DFT results

## YAuZn3 in Cmcm
DFT (r2SCAN) results
interband ε2 (3 eV): 8.3
interband ε2 (5 eV): 6.0

## Cd3ZnSe4 in P-43m
r2SCAN+rVV10 results
mean Bader charge (Cd): 0.81 e
mean Bader charge (Zn): 0.84 e
mean Bader charge (Se): -0.81 e

## K2NiCl5 in I4mm
r2SCAN+U+rVV10 results
energy above hull: 88 meV/atom
density: 2.47 g/cm³

## crawfordite (Na3Sr(CO3)(PO4))
DFT (r2SCAN) results
electron mass (along b): 0.56 m_e
electron mass (along a): 0.58 m_e
electron mass (normal to the ab plane): 0.59 m_e